First-principles data

gaseous GaF2(NHMe2), name: (dimethylamine)difluorogallium by ωB97M-V//ωB97X-D3(BJ) (remark: not checked against measurements) -> adiabatic electron affinity (the anion is in loosely held pieces) 2.15 eV
interstitial F in a stack of orthorhombic Hf0.5Zr0.5O2 between TiN(111) electrodes with 5.6 more O per nm², 2.4 Å from the electrode's outer plane at interface 1, 6.3×10¹³ per cm² by LAK (remark: one site in one model; not checked against measurements) -> formation energy at the electrode's Fermi level (against F2 molecules) -3.66 eV
N vacancy close to the GaN(1-100)/SiO2 interface, 1.8 Å into the GaN from interface 2, at a site bonded to 4 Ga, Fermi level at the VBM of GaN, against N2 molecules by HSE06 (remark: one site in one model; not checked against measurements) -> formation energy (charge +3) -0.39 eV, formation energy (charge 0) 3.44 eV, formation energy (charge -1) 6.58 eV, formation energy (charge -3) 15.87 eV
gas-phase dissociative ionization e⁻ + SeH(SMe) → SeH⁺ + SMe + 2 e⁻ by PBE0-D3(BJ)//ωB97X-D3(BJ) (remark: not checked against measurements) -> thermochemical threshold energy at 0 K 12.14 eV
Si(110) at 1 ML H coverage (one H on every top-layer Si), B2H6 adsorbed, 1.25 nm² supercell by r²SCAN+rVV10 (remark: not checked against measurements) -> molecular adsorption energy (negative if bound) -0.18 eV
C2H5(a) → CH3(a) + CH2(a) on the rhodium (211) surface by rev-vdW-DF2 (remark: not checked against measurements) -> reaction energy (each species adsorbed separately) -0.04 eV
4H-SiC [P63mc], As on Si's site next to interstitial N, 4H polytype, charge 0, on the Si site with 4 C at 1.89 to 1.90 Å by r²SCAN -> Bader charge of C (one atom 1.1 Å from the defect's centre) -1.18 e, Bader charge of C (one atom 2.1 Å from the defect's centre) -2.22 e, Bader charge of Si (one atom 2.3 Å from the defect's centre, the lower in value of 2 sorts there) 2.74 e, Bader charge of Si (one atom 2.3 Å from the defect's centre, the higher in value of 2 sorts there) 2.80 e, Bader charge of Si (one atom 2.5 Å from the defect's centre) 2.81 e, Bader charge of C (one atom 2.6 Å from the defect's centre) -2.26 e
amorphous In-Zn mixed oxide with a molar In-to-Zn ratio of 1:1, Zn atom (bonded to 4 O and 1 H; to 4 O without the defect; 1.91 Å from the defect) at an O vacancy holding two H (charge 0; as two H on metals; the missing O was bonded to 2 In and 1 Zn; nearest metals Zn at 1.9 Å, In at 2.0 Å, In at 2.1 Å, In at 3.1 Å and In at 3.4 Å) by HSE06 on r²SCAN geometries (remark: such values missed their lab check; a learned potential made the glass; includes a lasting rearrangement of the glass) -> quadrupole coupling C_Q of ⁶⁷Zn -14.7 MHz